[optB86b-vdW] antiparallel bilayer PtS₂ with eclipsed interfacial anions (AbC CbA stacking), at -2% biaxial strain, sites lettered from the bottom, anions in capitals (remark: not checked against measurements; sensitive to the choice of valence shells): energy relative to AbC AcB stacking = 93.64 meV per unit cell, interlayer spacing between the facing atomic planes = 3.661 Å